DFT results

formula, symmetry, case, theory, result
AlB2-type NbB2, P6/mmm, "(0001) surface, ending in Nb over 2 B and, on the other side, ending in 2 B over Nb", DFT (r2SCAN), mean surface energy 2.97 J/m²; mean tensile surface stress averaged over directions 1.5 N/m
CaMnSb2(101) surface, P4/nmm, "Sb-terminated, with MnSb beneath", r²SCAN+rVV10, tensile surface stress averaged over directions 0.4 N/m